Calculated properties

BiLaHI2 (space group R-3m) by r2SCAN -> calculated bandgap energy 0.83 eV
HgCl2 (space group R-3m) by HSE06 -> calculated bandgap energy 3.30 eV [experimental value: HgCl2 (Pnma): band gap 4.4 eV]